Simulation summary

La15Mg4Al (space group P4/mmm, no. 123)
functional: DFT (r2SCAN)
avg. Bader vol. (La): 33.8 Å3
avg. Bader vol. (Mg): 30.5 Å3
avg. Bader vol. (Al): 38.2 Å3